Task: estimate the RPBE//rev-vdW-DF2 result for the reaction HCOOH* → COOH* + H* on Rh(211) precovered with 1.7 hfac per nm² (1.78 nm² cell, hfac: hexafluoroacetylacetonate) (remark: not checked against measurements; the layer has a lower arrangement that the search missed; the search may have missed a lower arrangement of the layer).
Answer: reaction energy (each species adsorbed separately) -0.62 eV

Task: estimate the optB88-vdW//rev-vdW-DF2 result for the Cp_ad → CHCHCHCHCH_ad reaction on the (111) face of Cu (remark: not checked against measurements).
Answer: reaction energy (each species adsorbed separately) 1.56 eV